formula; symmetry; system; theory; Bader charge of one Si atom 3.8 Å from the defect center [e]; mean Bader charge on 2 Si atoms at 4.0 Å from the defect centre [e]; Bader charge of one Si atom 4.2 Å from the defect center [e]; mean Bader charge on 2 Si atoms at 4.4 Å from the defect centre [e]
4H-SiC; P63mc; Sc on Si's site next to vanadium (V, which isn't a vacancy) on Si's site, 4H polytype, charge 0, on the Si site with 4 C at 1.88 to 1.89 Å and the Si site with 4 C at 1.89 to 1.90 Å; DFT (r2SCAN); 2.71; 2.73; 2.75; 2.74